Calculated properties

Crystal & Space group & System & Functional & Remark & Result \\
\hline
GaN (P63mc) with Ge on 1.39% of the N sites (6.1×10²⁰ cm⁻³) & - & periodic array of neutral dopants, at the undoped r2SCAN lattice, no spin-orbit coupling & r2SCAN & not checked against measurements & shift on doping of the lowest level into which the valence band edge splits (majority spin) -0.067 eV; spectral weight of the lowest level into which the valence band edge splits (majority spin) 76 %; shift on doping of the second-lowest level into which the valence band edge splits (majority spin) 0.740 eV; spectral weight of the second-lowest level into which the valence band edge splits (majority spin) 15 % \\
a-InGaZnO$_4$ (cooling rate 270 K/ps) & - & O atom (bonded to 1 In, 1 Ga and 1 Zn; 4.00 Å from the defect) at interstitial H (charge -1; as a hydroxyl; nearest metals Zn at 2.5 Å, In at 2.7 Å, Ga at 2.9 Å, In at 3.0 Å and In at 3.0 Å) & r2SCAN & not checked against measurements; a learned potential made the glass; it may ionize in a larger cell; metals trap two of the electrons, and in HSE06 such forms are almost never as stable as charge +1; without the cell's charged background, about 0.2 eV higher per unit of positive charge; with the core hole its sign may differ & initial-state O 1s binding-energy shift (relative to its element's mean in the defect-free film) -0.09 eV; initial-state O 1s binding-energy shift (relative to the same atom without the defect) 0.01 eV \\
gaseous InHMeCl⁻ & - & doublet, anion of: chlorohydrido(methyl)indium & ωB97X-D3(BJ) & - & In-H distance (center to ligand) 1.787 Å; In-C distance 2.209 Å; In-Cl distance 2.503 Å; C-In-Cl angle 102 degrees; C-In-H angle 114 degrees; Cl-In-H angle 104 degrees \\
amorphous HfOF2 & - & reaction HfBr3* + F* → Hf vacancy + HfFBr3(g) at a top Hf atom (originally bonded to 6 F), 1.39 nm² cell & ωB97M-V//r2SCAN+rVV10 & not checked against measurements; a state may be metastable; one site of one small amorphous model & desorption energy of the etch product 2.93 eV \\
the reaction CH3NHCHCH* → CH3NCHCH* + H* on Co/Si-terminated CoSi(100) & - & - & harmonic transition-state theory on RPBE//rev-vdW-DF2 & - & log10 of the forward rate constant in s⁻¹ (200 °C) 4.0; log10 of the forward rate constant in s⁻¹ (300 °C) 5.5; log10 of the forward rate constant in s⁻¹ (400 °C) 6.6; log10 of the backward rate constant in s⁻¹ (300 °C, per site at unit coverages) 6.5 \\
a-In–Ga–Zn–O with cation ratio In:Ga:Zn = 3:2:1 & - & H atom (neighbours Ga at 1.66 Å (which has 3 O), In at 2.40 Å (4 O); nearest O at 2.79 and 2.80 Å) at an O vacancy holding one H (charge 0; as H on metal; the missing O was bonded to 2 In, 1 Ga and 1 Zn; nearest metals Ga at 1.9 Å, In at 2.4 Å, Zn at 2.5 Å, In at 2.6 Å and In at 3.6 Å) & r2SCAN & a learned potential made the glass; it may ionize in a larger cell; this form is never the stable one in HSE06 & net s spin on the atom (in its PAW sphere) 0.033 electrons \\
wurtzite GaN with Gd on 33.3% of the cation sites & - & (0001) film at +1% biaxial strain, one quasi-random Ga32Gd16N48 cell & r2SCAN+rVV10 & - & mean Bader charge of Ga 1.61 e; mean Bader charge of Gd 1.88 e; mean Bader charge of N -1.70 e \\
tetragonal Pd$_3$As & #82 & r2SCAN-relaxed structure & LAK & - & product ρλ of resistivity and mean free path (constant mean free path, along a) 32.1 ×10⁻¹⁶ Ω m²; product ρλ of resistivity and mean free path (constant mean free path, along c) 16.1 ×10⁻¹⁶ Ω m²; product ρλ of resistivity and mean free path (constant mean free path, from the conductivity's mean over directions) 24.1 ×10⁻¹⁶ Ω m² \\
neon–rhodium neutral-atom pair in isolation & - & lowest state found, referenced to the free atoms & scalar-relativistic ωB97M-V & not checked against measurements & interaction energy (0.5 Å apart) 891.4 eV; interaction energy (0.6 Å apart) 486.6 eV; interaction energy (0.7 Å apart) 282.6 eV; interaction energy (0.8 Å apart) 173.5 eV; interaction energy (0.9 Å apart) 110.1 eV; interaction energy (1 Å apart) 70.60 eV \\
amorphous WO$_3$ with 4.1 × 10¹⁴ OH/cm² (model of W native oxide) & - & reaction O-H* + Hf(OtBu)4 → O-Hf(OtBu)3* + tBuOH (Hf(OtBu)4 = tetrakis(tert-butoxo)hafnium), 1.46 nm² slab cell, gas phase at 10 Pa & transition-state theory on r2SCAN+rVV10 & not checked against measurements; an upper limit; one patch of a glass that a learned potential made & Arrhenius activation energy of desorption of the gaseous product (250 °C) 1.19 eV; log10 of the prefactor of desorption of the gaseous product in s⁻¹ (250 °C) 18.9; log10 of the rate constant of desorption of the gaseous product in s⁻¹ (250 °C) 7.4 \\
bare TiSi$_2$(001) in the C54 phase & - & reaction Ru(tmm)(CO)3 → Ru(CO)3* + tmm* (Ru(tmm)(CO)3 = tricarbonyl(trimethylenemethane)ruthenium) at a full inhibitor layer of bis(dimethylamino)dimethylsilane (bound by SiMe2(NMe2)2 → SiC4H12N* + C2H6N*; 1.3 per nm²), less one molecule per cell,, 1.57 nm² slab cell, gas phase at 10 Pa & transition-state theory on optB88-vdW//r2SCAN+rVV10 & not checked against measurements; an upper limit; the slab has a lower form; with estimated vibrations & log10 of the reaction probability per collision (250 °C) 0.0 \\
gaseous NiF(dmamp)⁺ & - & doublet, cation of: (1-dimethylamino-2-methyl-2-propoxo)fluoronickel & ωB97M-V//ωB97X-D3(BJ) & - & electronic energy of the quartet relative to the doublet 0.43 eV \\